DFT results

Ni2Y7TeSe [Imm2, orthorhombic], +1% uniaxial deformation along [001] by r²SCAN => E(ε) − E(0) 0.570 meV per atom, σ (uniaxial, tension positive) 0.670 GPa
Rh7Au [Fm-3m, cubic], +1.2% uniaxial deformation along [110] by SevenNet-0 (machine-learned potential) => E(ε) − E(0) 1.067 meV per atom, σ (uniaxial, tension positive) 1.871 GPa
ordered In0.4Ga0.6As0.4Sb0.6 [R3m, rhombohedral], (0001)-plane biaxial strain: +0.8% by r²SCAN => E(ε) − E(0) 1.255 meV per atom, average in-plane stress (σ_xx + σ_yy)/2 (tensile > 0) 0.915 GPa
Cu3ZrS4 [P-43m, cubic], -1.5% biaxial strain parallel to (001), zero out-of-plane strain by PET-MAD-S 1.6 (machine-learned potential) => E(ε) − E(0) 2.792 meV per atom, average in-plane stress (σ_xx + σ_yy)/2 (tensile > 0) -1.446 GPa
Mn2Ge [P63/mmc], -3% uniaxial strain along [0001] by LDA (remark: doubtful) => E(ε) − E(0) 13.08 meV per atom, σ (uniaxial, tension positive) -11.97 GPa
CoFe [Cmme], +1.12% shear strain between [010] and [100] by EAM (force field) => E(ε) − E(0) 0.572 meV per atom, shear stress τ 1.440 GPa
Pd3CoTi8 [P4/mmm, tetragonal], +3% biaxial strain parallel to (110), zero out-of-plane strain by MACE-MPA-0 (machine-learned potential) => E(ε) − E(0) 27.12 meV per atom, average in-plane stress (σ_xx + σ_yy)/2 (tensile > 0) 8.361 GPa
CdZn4Se4Te [R3m], +1% biaxial strain in the (0001) plane by GGA-PBEsol => E(ε) − E(0) 1.414 meV per atom, average in-plane stress (σ_xx + σ_yy)/2 (tensile > 0) 1.040 GPa
Sb2InSn [P4/mmm, tetragonal], (001)-plane biaxial strain: -2% by r²SCAN-L (remark: doubtful) => E(ε) − E(0) 11.85 meV per atom
TaSc2C2 [C2/c, monoclinic], (001)-plane biaxial strain: -2% by PET-MAD-S 1.6 (machine-learned potential) => E(ε) − E(0) 10.58 meV per atom, average in-plane stress (σ_xx + σ_yy)/2 (tensile > 0) -5.859 GPa
ordered In0.875Ga0.125P0.25As0.75 [Pmm2, orthorhombic], (001)-plane biaxial strain: +2% by GGA-PBEsol => E(ε) − E(0) 4.678 meV per atom, average in-plane stress (σ_xx + σ_yy)/2 (tensile > 0) 1.425 GPa
InGa5AsSb5 [P3m1], -1.2% uniaxial strain along [0001] by GGA-PBEsol => E(ε) − E(0) 1.086 meV per atom, σ (uniaxial, tension positive) -0.925 GPa